Computed values

We ran rev-vdW-DF2//r2SCAN+rVV10 on AlMe2Cl adsorbed on a free monolayer of MoS2 (molecular adsorbate, areal density 0.72 nm⁻²) (remark: not checked against measurements) and found that its adsorption energy relative to half a free dimethylaluminium chloride molecule, [AlMe2Cl]2 is 0.10 eV.
When AlCl₃ adsorbate on a bare α-MoO₃(010) slab (molecular adsorbate, areal density 0.77 nm⁻²) is calculated with ωB97M-V//r2SCAN+rVV10 (remark: not checked against measurements), the binding energy relative to ½ Al₂Cl₆ (negative = more stable than ½ Al₂Cl₆) is -0.33 eV.
We ran r2SCAN+rVV10 on the reaction AlCH3(g) → AlCH3* (adsorption of a growth species) on H-covered AlN(0001) with a 2×2 N-adatom reconstruction (slab model with a 1.00 nm² lateral cell) (remark: not checked against measurements; a bond of the slab itself opens) and found that its adsorption energy E(surface + adsorbate) − E(surface) − E(free adsorbate) is -2.56 eV.
When AlMe2Cl adsorbed on bare anatase TiO2(101) (coverage 0.86 per nm², intact) is calculated with HSE06-D3//r2SCAN+rVV10 (remark: not checked against measurements), the adsorption energy relative to half a free dimethylaluminium chloride molecule, [AlMe2Cl]2 is -1.53 eV.
We ran rev-vdW-DF2 on r2SCAN+rVV10 geometries on one He atom on free-standing graphene with a ten-atom hole (two fused rings) whose 8 rim atoms each carry one H (remark: r2SCAN+rVV10 missed its lab check on the few such cases measured) and found that its physical adsorption energy (negative = energetically favorable) is -0.023 eV.
When H_ad on Mo₃Si(110) (Si termination) (H areal density 1.5 nm⁻², minimum-energy site) is calculated with RPBE on rescaled rev-vdW-DF2 geometries (remark: the same calculation in rev-vdW-DF2 missed its lab check on pure metals), the hydrogen adsorption energy E_ads referenced to gas-phase 1/2 H₂ (negative values are exothermic) is 0.05 eV.
When one CH4 molecule on free-standing monolayer h-BN with a triangular nine-atom hole (six B and three N) whose 9 rim atoms each carry one H is calculated with RPBE-D3(0) on r2SCAN+rVV10 geometries (remark: r2SCAN+rVV10 missed its lab check on the few such cases measured), the physical adsorption energy (negative = energetically favorable) is -0.216 eV.
We ran rev-vdW-DF2 on C_ad on PtSi(011) (Si termination) (axes b < a < c, 1.3 C atoms/nm², most stable site) (remark: this method missed its lab check on pure metals) and found that its C adsorption energy relative to gas-phase CH₄ − 2 H₂ (negative = exothermic) is 3.36 eV.
We ran rev-vdW-DF2 on C_ad on IrSi(011) (Si termination) (axes b < a < c, 1.3 C atoms/nm², most stable site) (remark: this method missed its lab check on pure metals) and found that its C adsorption energy relative to gas-phase CH₄ − 2 H₂ (negative = exothermic) is 2.77 eV.
When the AlCl₃/amorphous Al₂O₃ adsorption system with a bare substrate (molecular adsorbate, areal density 0.90 nm⁻²) is calculated with HSE06-D3//r2SCAN+rVV10 (remark: not checked against measurements; partly dissociated, with a bond stretched by over 18%; one small patch, and a learned potential made the glass; a bond of the surface opens), the binding energy relative to ½ Al₂Cl₆ (negative = more stable than ½ Al₂Cl₆) is -2.90 eV.
When AlMe3 adsorbed on Si(100)-(2×1), with one OH and one H on each dimer, and every OH on the same side of the row (molecular adsorbate, areal density 0.85 nm⁻²) is calculated with RPBE-D3//r2SCAN+rVV10 (remark: not checked against measurements; at best metastable, as a reacted form is lower in r2SCAN+rVV10), the E(adsorbate/surface) − E(surface) − ½E(Al2Me6) is -0.62 eV.
When AlMe3 adsorbed on bare α-quartz SiO2(0001), closed by siloxane bridges (molecular adsorbate, areal density 0.70 nm⁻²) is calculated with HSE06-D3//r2SCAN+rVV10 (remark: not checked against measurements), the E(adsorbate/surface) − E(surface) − ½E(Al2Me6) is -0.10 eV.
When atomic C on the Si-terminated NiSi2(111) surface (2.0 C atoms/nm², most stable site) is calculated with r2SCAN+rVV10 on rescaled rev-vdW-DF2 geometries (remark: the same calculation in rev-vdW-DF2 missed its lab check on pure metals), the C adsorption energy relative to gas-phase CH₄ − 2 H₂ (negative = exothermic) is 3.63 eV.
We ran ωB97M-V//r2SCAN+rVV10 on AlCl₃ on bare wurtzite-structured ZnO(10-10) (molecular adsorbate, areal density 0.75 nm⁻²) (remark: not checked against measurements) and found that its binding energy relative to ½ Al₂Cl₆ (negative = more stable than ½ Al₂Cl₆) is -3.18 eV.
When AlMe3-adsorbed Ge(110) slab with one H atom on each top Ge atom (molecular adsorbate, areal density 0.74 nm⁻²) is calculated with HSE06-D3//r2SCAN+rVV10 (remark: not checked against measurements), the E(adsorbate/surface) − E(surface) − ½E(Al2Me6) is -0.07 eV.
We ran HSE06-D3(BJ) on r2SCAN+rVV10 geometries on one H2O molecule on free-standing monolayer 1H-WS2 with two S vacancies, one in each face and as close as they can be (remark: r2SCAN+rVV10 missed its lab check on the few such cases measured; the molecule can also react with the sheet) and found that its physical adsorption energy (negative = energetically favorable) is -0.238 eV.